Calculated properties

- bare Mo(110) versus hydroxylated monoclinic ZrO2(-111), with 4.5 bridging OH per nm², initial uptake of MoCl5 after the inhibitor bis(dimethylamino)dimethylsilane (100 Pa; a full layer wherever it stays), precursor at 10 Pa: transition-state theory on optB88-vdW//r²SCAN+rVV10 (no better than guessing on published processes) (remark: r2SCAN+rVV10 missed its lab check on sticking probabilities; first steps on ideal surfaces, not a film's selectivity; this approach missed its lab check on selectivity; uptake on Mo(110) is rough) log10 uptake rate on Mo(110) minus log10 uptake rate on ZrO2 at 250 °C 32.8